Hg4TaCl6 (C2/m, #12), NSP calculation | r²SCAN+rVV10 | formation enthalpy: -1.1 eV per atom
BeAuScS3 (P3m1) | hybrid DFT (HSE06) | computed band gap Eg: 1.9 eV
SrGeP2Se6 (P21, #4) | hybrid DFT (HSE06) | computed band gap Eg: 2.7 eV
NaSr2BiS4 (Cmmm) | DFT (r2SCAN) | computed band gap Eg: 2.2 eV
Te2SO7 (Pmn21) | r²SCAN+rVV10 (remark: with a line 90% as strong at 1176 cm⁻¹) | frequency of the strongest IR mode between 770 and 1250 cm⁻¹: 1044 1/cm
TiFeOsSi (P4/nmm, #129) | DFT (r2SCAN) | computed band gap Eg: 0.0 eV
RbIr2P2 (I4/mmm, #139) | r²SCAN+rVV10 | formation enthalpy: -0.7 eV per atom
LaCoBeP2 (I-4m2, #119) | DFT (r2SCAN) | electrical resistivity at 300 K: 45 μΩ cm
SrCd2Sb2 (P-3m1, #164) | r²SCAN+rVV10 | DOS effective mass of electrons mde: 0.36 m0 | lightest principal electron mass: 0.09 m0 | maximum directional electron effective mass: 2.34 m0 | energy separation to the next conduction band at the CBM: 1.18 eV | hole density-of-states effective mass: 0.55 m0 | mh* along the lightest direction: 0.24 m0
Y2Ir2AlGe3 (Immm) | DFT (r2SCAN) | ρ_calc: 8.83 g/cm3 | energy above the lowest-energy combination of other phases: 50 meV/atom | cohesive energy (E_coh): 5.61 eV per atom | DOS at the Fermi level: 0.39 per eV per atom
RbKPdP2 (Cmcm), element: Rb | r²SCAN, harmonic | frequency of the lowest-lying optic mode at the Brillouin-zone centre (r²SCAN, imaginary taken as negative): 55 1/cm | ω_max(Γ) (r2SCAN, no LO-TO splitting): 505 1/cm | lowest cell-doubling phonon frequency (r2SCAN, negative if imaginary): 39 1/cm | frequency of the leading phonon instability in r²SCAN (negative, 0 if no mode is unstable): 0 1/cm | phonon cutoff frequency from r2SCAN: 506 1/cm | mean phonon wavenumber at the r²SCAN level: 156 1/cm
Hg2AlF5·2H2O (I4cm, #108) | r²SCAN+rVV10 | formation enthalpy: -2.0 eV per atom
MgBr2 (P-3m1, #164), gap: HSE06 | the Bethe-Salpeter equation (on r²SCAN's bands) | S1 exciton binding energy (BSE): 0.399 eV | energy of the first bright exciton relative to the lowest singlet exciton: 0.000 meV | first bright exciton's total oscillator strength: 1.18 per nm³ | first bright exciton's oscillator strength in its most strongly absorbed polarisation: 3.5 per nm³ | exciton singlet–triplet splitting: 110.3 meV
Rb2Sn2Te3 (I213, #199) | DFT-PBE | effective hole mass mh* along the direction of largest mass: 0.92 m0 | hole density-of-states effective mass: 0.82 m0 | energy separation to the next band at the valence band maximum: 1.02 eV | minimum energy spacing between the highest and second-highest valence bands near the band edge: 0.86 eV | n-type Fermi surface complexity factor Nv*K*: 6.4
CaFeN (P42/mmc, #131) | DFT (r2SCAN) | ρ_calc: 3.89 g/cm3 | cohesive energy (E_coh): 4.55 eV per atom | DOS at the Fermi level: 0.006 per eV per atom
SrAu3Ge (I4mm, #107) | DFT (r2SCAN) | ρ_calc: 11.20 g/cm3 | cohesive energy (E_coh): 3.72 eV per atom | DOS at the Fermi level: 0.39 per eV per atom